DFT results

orthorhombic NiCu<sub>6</sub>Sn [Pmmn, orthorhombic]
functional: r2SCAN
formation energy from the elements: -0.02 eV atom⁻¹

orthorhombic YRuVO<sub>6</sub> [Pmna, orthorhombic]
functional: r2SCAN
formation energy from the elements: -2.51 eV atom⁻¹

monoclinic Rh<sub>2</sub>Si<sub>2</sub>Se [P2<sub>1</sub>, monoclinic]
functional: r2SCAN+rVV10
formation energy from the elements: -0.68 eV atom⁻¹

monoclinic CaLaMgTaO<sub>6</sub> [P2<sub>1</sub>, monoclinic]
functional: r2SCAN+U
atomic volume: 12.3 Å³ per atom

hexagonal Cr<sub>3</sub>TaS<sub>8</sub> [P-6m2, hexagonal]
functional: r2SCAN
maximum on-site magnetic moment: 1.78 μB
J<sub>s</sub>: 0.03 T
absolute spin polarisation at the Fermi level: 26 %

rhombohedral La<sub>3</sub>NbS<sub>5</sub> [R-3, rhombohedral]
functional: r2SCAN+rVV10
formation energy from the elements: -1.99 eV atom⁻¹

monoclinic FeScRuO<sub>5</sub> [P2<sub>1</sub>/c, monoclinic]
functional: r2SCAN+U
atomic volume: 11.1 Å³ per atom

cubic CdTe<sub>2</sub> [Pa-3, cubic]
functional: r2SCAN+rVV10
compression modulus: 47 GPa

tetragonal Ca<sub>2</sub>OClF [I-4m2, tetragonal]
functional: r2SCAN
calculated smallest direct gap: 3.72 eV

triclinic CuHf<sub>2</sub>O<sub>5</sub> [P-1, triclinic]
functional: r2SCAN
maximum on-site magnetic moment: 0.61 μB
J<sub>s</sub>: 0.00 T
FM stabilisation energy against the most favourable competing order: -59 meV per magnetic atom

Ag2InAlO4 [P3]
functional: r2SCAN
atomic volume: 12.9 Å³ per atom

LiAlH4 [Pnc2]
functional: r2SCAN
total magnetic moment per atom: 0.00 μB/atom